{"compound": "silicon carbide", "space_group": "P63mc", "system": "carbon occupying the silicon site at a fault with the (4,1) stacking sequence on the (0001) plane, 4H polytype, Zhdanov notation read towards the Si face, charge state 0", "method": "r2SCAN (VASP)", "ΔV_rel at a site remote from the fault plane [Å³]": -9.6}
{"compound": "the gas-phase ion-pair formation e⁻ + GaH(OEt) → Ga(OEt)⁺ + H⁻ + e⁻", "method": "B2GP-PLYP-D3(BJ)//ωB97X-D3(BJ)", "remark": "not checked against measurements", "reaction threshold energy from thermochemistry at 0 K [eV]": 9.45}
{"compound": "native copper oxide, modeled as Cu2O(100) with 5.6 bridging OH groups per nm², versus amorphous SiO2 with 4.1 OH groups per nm²", "system": "initial uptake of dicarbonyl(cyclopentadienyl)cobalt with no inhibitor, precursor supplied at 10 Pa", "method": "transition-state theory on rev-vdW-DF2//r2SCAN+rVV10 (no better than guessing on published processes)", "remark": "this method missed its lab check on sticking probabilities; first steps on ideal surfaces, not a film's selectivity; one patch of a glass that a learned potential made; the slab has a lower form; this approach missed its lab check on selectivity; uptake on SiO2 may be too low; uptake on oxidised Cu may be too low", "log10 of the uptake rate on oxidised Cu over that on SiO2 at 150 °C": 5.8, "log10 of the uptake rate on oxidised Cu over that on SiO2 at 250 °C": 4.4, "log10 of the uptake rate on oxidised Cu over that on SiO2 at 350 °C": 2.8}
{"compound": "tetragonal rutile tin dioxide", "system": "boron substitutional on tin", "method": "DD-RSH-CAM", "shortest B–O bond length, q = +3 [Å]": 1.41, "distance of the B atom from the lattice site, charge +3 [Å]": 0.96, "shortest B–O bond length, q = +2 [Å]": 1.44, "distance of the B atom from the lattice site, charge +2 [Å]": 0.89, "shortest B–O bond length, q = 0 [Å]": 1.40, "distance of the B atom from the lattice site, charge 0 [Å]": 1.19}
{"compound": "one Sr interstitial in FSG (SiOF) with 7% F", "system": "charge state +2, averaged over cells", "method": "r2SCAN", "remark": "the glass is a bond-switching model", "Bader atomic charge of Sr at the migration starting point [e]": 1.78, "net spin moment at the start of migration [μ_B]": 0, "nearest-neighbor distance of Sr in the initial state of migration [Å]": 2.55, "E_strain of the glass (initial state of migration) [eV]": 1.22}
{"compound": "titanium diboride", "space_group": "P6/mmm", "system": "silicon impurity atoms dissolved, chemical potentials bounded by the elemental phases or spontaneous vacancy formation, competing compounds not considered", "method": "PBEsol on r2SCAN geometries", "remark": "not checked against measurements; may not be converged with the cell's size; this route is in doubt", "equilibrium Ea for interstitial diffusion from the ground-state site, Ti-rich [eV]": 9.97, "equilibrium Ea for interstitial diffusion from the ground-state site, B-rich [eV]": 8.81}
{"compound": "amorphous In-Ga-Zn oxide (In:Ga:Zn = 1:2:1)", "system": "O atom (bonded to 1 In, 1 Ga and 1 Zn; 2.85 Å from the defect) at interstitial H (charge +1; as a hydroxyl; nearest metals Zn at 2.3 Å, Ga at 2.5 Å, In at 2.7 Å, Zn at 2.8 Å and Ga at 3.0 Å)", "method": "HSE06 on r2SCAN geometries", "remark": "such values missed their lab check; a learned potential made the glass; includes a lasting rearrangement of the glass", "nuclear quadrupole coupling constant C_Q of ¹⁷O [MHz]": 5.75}
{"compound": "β-gallium oxide", "system": "nitrogen substitutional on oxygen, on O bonded to 3 Ga at 1.91 Å on average, magnetization 1 μB per cell at charge +4 and 0 μB per cell at charge +3", "method": "HISS", "remark": "it has rearranged away from the named sites; the same atoms are lower as another defect; one charge is never the lowest (negative U); the spin is unsure; the host also self-traps holes; such barriers missed their lab check, and real ones can be far lower", "classical barrier for hole capture at charge state +3 (configuration-coordinate diagram) [eV]": 0.00, "ΔEb for h⁺ capture (Marcus), initial charge state +3 [eV]": 0.00}
{"compound": "gaseous Ga(O2CH)2", "system": "name: bis(formato)gallium", "method": "ωB97M-V//ωB97X-D3(BJ)", "Ga 4s AO contribution to the excess-electron MO (rearranged anion) [%]": 44, "O 2p AO contribution to the excess-electron MO (rearranged anion) [%]": 29, "Ga 4p AO contribution to the excess-electron MO (rearranged anion) [%]": 19, "RMS radius of the excess-electron orbital in the rearranged anion [Å]": 2.0}
{"compound": "copper disulfide", "space_group": "Pnnm", "system": "relaxed using the r2SCAN functional, c the shortest axis and b the longest", "method": "PBEsol + Boltzmann transport with a constant mean free path", "remark": "the same calculation in r2SCAN missed its lab check", "normal Hall coefficient at 295 K (low field along a, negative for n-type conduction) [×10⁻¹⁰ m³/C]": 1.10, "low-field Hall coefficient R0 for H ∥ b at T = 295 K [×10⁻¹⁰ m³/C]": 1.73, "low-field ordinary Hall coefficient RH at 295 K for B ∥ c [×10⁻¹⁰ m³/C]": 2.27, "ordinary Hall effect (OHE) coefficient averaged over orientations at 295 K (weak field, negative for electrons) [×10⁻¹⁰ m³/C]": 1.70}
{"compound": "half-slipped configuration for 1/6[11-2] slip on (111) in a random fcc Cu0.917Pt0.083 alloy", "system": "before any segregation", "method": "r2SCAN", "remark": "rough", "dilatation normal to the fault [Å]": 0.06}
{"compound": "clean W(110)", "system": "MoF6 adsorbed on a full inhibitor layer of pyridine (bound by pyridine → C5H4N* + ½ H2; 4.7 per nm²), 1.48 nm² supercell, gas pressure 10 Pa", "method": "transition-state theory on rev-vdW-DF2//r2SCAN+rVV10", "remark": "not checked against measurements; each molecule is taken to wait as the bound ion; the adsorbed precursor is ionized, so this holds only at about one per cell; with estimated vibrations", "log10 θeq of the intact molecule at 400 °C, neglecting reactions": 0.0}
{"compound": "surface-bound SiH4 on silicon-terminated C54-TiSi2(111)", "method": "rev-vdW-DF2", "remark": "a pose with a barely broken bond is lower; some starts fell apart, so it may be short-lived", "zero-point energy change on adsorption (ΔZPE) [eV]": 0.02, "net Bader charge of the adsorbate [e]": -0.03, "work-function difference between the surface with and without the adsorbate, one adsorbate per 1.36 nm² [eV]": -0.02, "ω_max of the adsorbate (harmonic) [1/cm]": 2175}
{"compound": "Hf0.5Zr0.5O2 (polar orthorhombic Pca2₁) doped with Ba on 6.25% of the cation sublattice and charge-balanced by vacancies on 3.12% of O sites", "system": "zero stress, one Hf15Zr15Ba2O62 special quasirandom structure (SQS)", "method": "r2SCAN", "remark": "not checked against measurements", "a-axis lattice parameter [Å]": 5.313, "cell parameter b [Å]": 5.051, "lattice constant c [Å]": 5.139}
{"compound": "SiO2(101) (α-cristobalite, 4.9 F nm⁻²)", "system": "surface Si atom (bonded to 4 O; 2.9 Å below the surface's top heavy atom; one of 4 alike)", "method": "PBEsol ΔSCF on r2SCAN+rVV10 geometries", "remark": "its lab check passed, but had no case like this", "Si 2p3/2 binding energy (referenced to the vacuum level, calibrated to one measured line) [eV]": 109.49}
{"compound": "HfCl4(NH3) → HfCl4 + NH3 (gas phase)", "method": "CCSD(T)//ωB97X-D3(BJ)", "remark": "not checked against measurements", "bond strength (BDE, 0 K) [eV]": 0.98}